Computed values

CaCd3Br8 [R-3m]
functional: r2SCAN+rVV10
energy separation ΔE to the next valence band: 0.00 eV

Rb4CaCl6 [R-3c]
functional: r2SCAN+rVV10
energy separation ΔE to the next valence band: 0.00 eV

C11H10O3 [P2_1]
functional: r2SCAN+rVV10
energy separation ΔE to the next valence band: 0.21 eV

Y3TeI7 [P3m1]
functional: r2SCAN+rVV10
energy separation ΔE to the next valence band: 0.04 eV

SnBSe3 [P1]
functional: r2SCAN+rVV10
energy separation ΔE to the next valence band: 0.37 eV

Ga(NH3)2Cl3 [C2/m]
functional: r2SCAN+rVV10
energy separation ΔE to the next valence band: 0.46 eV

Tl3Y2BiSe6 [C2/m]
functional: r2SCAN+rVV10
energy separation ΔE to the next valence band: 1.06 eV

PrOsH5 [Cmcm]
functional: r²SCAN
energy separation ΔE to the next valence band: 0.04 eV

CdIn4I6 [P4/mnc]
functional: r2SCAN+rVV10
energy separation ΔE to the next valence band: 0.11 eV

C24H8O6 [P21/c]
functional: r2SCAN+rVV10
energy separation ΔE to the next valence band: 0.00 eV

Y2VO4(PO4) [I-4m2]
functional: r²SCAN
energy separation ΔE to the next valence band: 0.11 eV

thallium(I) orthovanadate (Tl3VO4) [Imm2]
functional: r²SCAN
energy separation ΔE to the next valence band: 1.03 eV

platinum diphosphide (PtP2) [Pnnm]
functional: r²SCAN
energy separation ΔE to the next valence band: 1.10 eV

BaHfOS2 [P4/mmm]
functional: r²SCAN
energy separation ΔE to the next valence band: 0.00 eV

Ga2Se3 [I41md]
functional: r2SCAN+rVV10
energy separation ΔE to the next valence band: 0.00 eV

CsLiZnS2 [I-4m2]
functional: r²SCAN
energy separation ΔE to the next valence band: 0.00 eV

BaSr(CN2)Cl2 [Cm]
functional: r²SCAN
energy separation ΔE to the next valence band: 0.00 eV

K2Be2Si6O15 [Cmc2_1]
functional: r²SCAN
energy separation ΔE to the next valence band: 0.00 eV

stannite-type copper magnesium tin selenide
functional: r²SCAN
energy separation ΔE to the next valence band: 0.00 eV

KHoCr2O8 [P-3m1]
functional: r²SCAN
energy separation ΔE to the next valence band: 0.05 eV

CsRbZnSn [P2_1/m]
functional: r²SCAN
energy separation ΔE to the next valence band: 0.53 eV

KNaZnO2 [C2/c]
functional: r²SCAN
energy separation ΔE to the next valence band: 0.00 eV

SrCa2H6 [Immm]
functional: r²SCAN
energy separation ΔE to the next valence band: 2.40 eV

Ba2HgB2S6 [C2/m]
functional: r²SCAN
energy separation ΔE to the next valence band: 0.26 eV